1. cubic Y2O3 (Ia-3), Zr on Y's site next to a vacancy of O, charge 0, spin 1/2, on the Y site with 6 O at a mean 2.28 Å, about C1 symmetry, nucleus: Y with 5 O at 2.22 to 2.35 Å, 3.76 Å from the atom with the most spin: DFT-HSE06 (remark: the isotropic part lacks core polarization) ⁸⁹Y principal hyperfine coupling constant (smallest in magnitude) -14.1 MHz, intermediate-magnitude principal value of the ⁸⁹Y hyperfine tensor -15.2 MHz, ⁸⁹Y hyperfine A-tensor eigenvalue of largest magnitude -19.7 MHz
2. wurtzite AlN (P63mc), Ga on Al's site next to Y on Al's site, charge +1, spin 1/2, about C1 symmetry, nucleus: Y with 5 N at 2.14 to 2.85 Å, part of the defect, 2.2 Å from the atom with the most spin: DFT-HSE06 (remark: the isotropic part lacks core polarization) ⁸⁹Y principal hyperfine coupling constant (smallest in magnitude) -3.29 MHz, intermediate-magnitude principal value of the ⁸⁹Y hyperfine tensor -3.77 MHz, ⁸⁹Y hyperfine A-tensor eigenvalue of largest magnitude -43.7 MHz